DFT results

crystal, space group, system, method, remark, result, experiment
Mg2GeO4, Fd-3m, -, AM05, doubtful, reciprocal of the direction-averaged inverse hole effective mass 0.902 m0, -
1T-SnS2, -, -1% biaxial strain in the (0001) plane, r2SCAN0, -, calculated smallest direct gap 3.629 eV, "unstrained SnS2 (CdI2 type, P-3m1): smallest direct gap 2.88 eV (single crystal, forbidden direct transitions, optical absorption)"
defect chalcopyrite ZnGa2Te4, -, -, GGA-PBEsol, without LO-TO splitting, highest phonon wavenumber at q = 0 (without LO–TO splitting) 214 cm^-1, -
BaAlGeH, "P3m1, no. 156", +1.6% uniaxial strain along [0001], GW (G₀W₀@PBE), "doubtful: the step to a band edge, which was taken from another method's bands, may not hold here", calculated Eg 1.2 eV, -
AlBP2, "P3m1, no. 156", "+3% uniaxial strain along [1-100], other dimensions held", LDA, -, calculated smallest direct gap 1.042 eV, -
Nb3Au5, Im-3m, -, LDA, doubtful: the cell is unstable against strain in DFT, C11 165.2 GPa; C12 223.1 GPa; C44 68.93 GPa, -
omega-phase Ti, -, -, r²SCAN, without LO-TO splitting, highest phonon wavenumber at q = 0 (without LO–TO splitting) 235 cm^-1, -